Calculated properties

m-HfO2, technetium-on-hafnium substitution, charge 0, spin 3/2, about C1 symmetry, nucleus: Hf with 7 O at 2.04 to 2.22 Å, 3.17 Å from the atom with the most spin by HSE06 (remark: hardly checked against measurements for such a metal; the isotropic part lacks core polarization) -> isotropic ¹⁷⁷Hf hyperfine coupling a 9.98 MHz, axial ¹⁷⁷Hf hyperfine coupling b (A∥ = a + 2b) 0.47 MHz
ordered Hf<sub>0.5</sub>Zr<sub>0.5</sub>O<sub>2</sub> (space group Pc), Si<sub>Hf</sub>–N<sub>O</sub> pair, polar orthorhombic phase, Hf and Zr in alternate (001) planes, charge +2, spin 1/2, on the O site with 2 Hf and 2 Zr at a mean 2.19 Å, about C1 symmetry, nucleus: Hf with 7 O at 2.09 to 2.24 Å, 3.5 Å from the atom with the most spin by PBEsol on HSE06 geometries (remark: the isotropic part lacks core polarization) -> isotropic ¹⁷⁷Hf hyperfine coupling a -4.44 MHz, axial ¹⁷⁷Hf hyperfine coupling b (A∥ = a + 2b) -0.30 MHz